Computed values

Formula	Space group	Case	Functional	Remark	Ionization potential (IP) [eV]
(100)-oriented Fe2MgO4 surface	Cmcm	Fe2MgO4 termination above Fe2MgO4, from the bulk band edges	HSE	-	6.8
(103)-oriented AsCa2O12W2Y surface	I41/a	Ca2YO2 termination above O, from the bulk band edges	HSE	-	7.1
(001)-oriented C6H6Cl2FeN2S2 surface	C2/c	S termination above H, from the bulk band edges	HSE	-	4.9
La2N2Se	C2/c	(001) surface, ending in N over La, from the bulk band edges	r²SCAN	-	3.8
SnS2O6F2	P21/c	(001) surface, ending in O over F, from the bulk band edges	r2SCAN+rVV10	-	8.1
(021)-oriented CsO6UV surface	P21/c	half a layer of O termination above Cs, from the bulk band edges	r²SCAN	-	6.4
(011)-oriented AgMnO4P surface	P-1	2 O termination above 2 O and Ag2MnP2, from the bulk band edges	HSE	-	6.5
(001)-oriented C4N6Zn surface	Pnma	N (out of C2N) termination above 2 C (out of C2N) and N, from the bulk band edges	HSE	-	7.8
Cu2MgSiS4	I-42m	(103) surface, ending in S over Si, from the bulk band edges	HSE	-	6.1
(211)-oriented F2Ge surface	Pnma	half a layer of F termination above F, from the bulk band edges	HSE	-	7.6
(110)-oriented L21 AlFe2V surface	-	AlFe2V termination above AlFe2V, from the bulk band edges	HSE	-	5.4
(10-1)-oriented C22H34Co2N2O20 surface	P-1	H termination above CO and O, from the bulk band edges	HSE	-	6.4
(211)-oriented CsHS surface	I4/m	H termination above Cs2S2, H and H, from the bulk band edges	HSE	-	5.0
(110)-oriented CaO2SSn surface	P4mm	half a layer of O termination above CaSnS, from the bulk band edges	r²SCAN	-	7.2
(001)-oriented ordered BeSnAs1.5P0.5 surface	C2	Sn termination above As, from the bulk band edges	HSE	-	5.2
WMoS4	Cmm2	(010) surface, ending in 2 S over WMo, from the bulk band edges	HSE	-	5.6
(110)-oriented Ba2BiCa2SSb surface	I4mm	half a layer of Ca termination above Ba2BiSbS, from the bulk band edges	HSE	-	2.8
(001)-oriented alpha-MnMoO4-type CrO4V surface	-	O (out of CrO) termination above V, from the bulk band edges	r2SCAN+U	-	7.9
(101)-oriented AlO8Sr4Ta surface	Cmmm	AlO8Sr4Ta termination above AlO8Sr4Ta, from the bulk band edges	HSE	-	5.2
(110)-oriented ClDyMoO4 surface	C2/m	Cl termination above O, from the bulk band edges	HSE	4f levels left out	9.2
K2HgO2	I4/mmm	(110) surface, ending in K2HgO2 over K2HgO2, from the bulk band edges	HSE	-	5.0
Ho2Zn(SO4)2(TeO3)2	P-1	(001) surface, ending in half a plane of Zn over O, from the bulk band edges	r²SCAN	4f levels left out	6.5
(001)-oriented AsErTe surface	Pnma	Er termination above Te, from the bulk band edges	r²SCAN	4f levels left out	4.5
(011)-oriented C4H12N2O10P2V2 surface	P21/c	O termination above H, from the bulk band edges	r2SCAN+U+rVV10	-	5.8
(010)-oriented ordered Sr0.75Ca0.25O surface	Cmmm	Sr2O2 termination above SrCaO2, from the bulk band edges	HSE	-	4.3
SrAl2S4	Fddd	(011) surface, ending in S over 2 S and S, from the bulk band edges	HSE	-	7.5
(100)-oriented As2S5 surface	Fdd2	AsS termination above S, from the bulk band edges	r2SCAN+rVV10	-	6.7
C12H8FeN10	C2/m	(100) surface, ending in H over H, C, C, CH, N and C, from the bulk band edges	HSE	-	4.2
(001)-oriented beta-RbMnCl3·2H2O surface	-	H termination above Cl, from the bulk band edges	HSE	-	6.2
(101)-oriented Ag2BInS4 surface	I-4	S termination above B, S and In, from the bulk band edges	r²SCAN	-	6.0
Sb4(P2Se6)3	P21/c	(10-4) surface, ending in Se over Se and Se, from the bulk band edges	r2SCAN+rVV10	-	5.9
(20-1)-oriented BrNd3S8Si2 surface	C2/c	S termination above S, S and S, from the bulk band edges	r²SCAN	4f levels left out	6.8